## BN, diffusion of nitrogen-site carbon via nitrogen vacancies, hexagonal, neutral charge state
RPA+ on r2SCAN's orbitals results
remark: this method missed its lab check
migration energy barrier for 3D percolation: 6.01 eV

## As2GaIn (space group #115), copper diffusing interstitially, ordered zinc-blende, 1+ charge state
HSE06 results
remark: The lowest form's or the saddle's largest moves, in the smaller cell and then in HSE06, add up to over 0.8 Å, so HSE06's value is less sure
migration energy for two-dimensional diffusion in the (0 0 1) plane: 0.38 eV

## FeGe2 (space group #140), germanium diffusing interstitially, path: the easiest
r2SCAN on a learned potential's paths results
migration energy ΔEm: 0.06 eV

## TiO2, Ge migration by the interstitial mechanism, anatase, charge +4
RPA+ on HSE06's orbitals results
remark: this method missed its lab check
migration energy barrier for 3D percolation: 1.39 eV